r2SCAN+rVV10 gives a neutral S atom on As's site in clean GaAs(001)-(2×4)β2 (surface supercell of 2.55 nm²) (remark: this method missed its lab check; includes a rearrangement of the surface; the reference has a trapped carrier, so it depends on that one's depth) a segregation energy from the seventh atomic layer to the third atomic layer (a threefold site next to one anion) (negative if favourable) of -0.96 eV.